Crystal & Symmetry & Theory & Calculated excess of the least direct gap over the band gap by DD-RSH-CAM [eV] \\
\hline
fluorite CdF2 & Fm-3m & DD-RSH-CAM with spin-orbit coupling & 0.66 \\
Cs2Ca2Be3F12 & P213 & DD-RSH-CAM with spin-orbit coupling & 0.00 \\